Simulation summary

Task: estimate the PET-OMat-S (machine-learned potential) result for As2FeV [P-3m1].
Answer: ΔEf -0.3 eV per atom

Task: estimate the PBE result for CuO4V [Imma] (+3% uniaxial strain parallel to [001]).
Answer: calculated Eg^dir 0.654 eV

Q: What does rSCAN give for ordered ZrSn0.5Ge0.5O4 [Cmm2]?
A: The mean atomic volume is 12 Å³ per atom.

Task: estimate the MACE-MPA-0 (machine-learned potential) result for MnB2VO6 [R-3].
Answer: bulk modulus K 135 GPa